Calculated properties

formula, case, theory, remark, "post-impact energy change, relaxed slab holding the Ar plus departed species at rest, referenced to the pristine slab plus free projectile [eV]"
chlorinated monoclinic HfO2(-111) with 2.3 terminal Cl per nm² and 6.9 bridging Cl per nm², "one impact of a neutral 50 eV Ar atom, impinging along the normal, 0.1 Å off the middle of the widest gap between top atoms, lateral distances 0.14 Å to O sitting 0.6 Å below the top and 1.89 Å to Hf sitting 0.1 Å below the top, 0 K slab", r²SCAN+rVV10 on r²SCAN geometries, "not checked against measurements; the slab is thin for this impact; one trajectory, not a mean", 6.20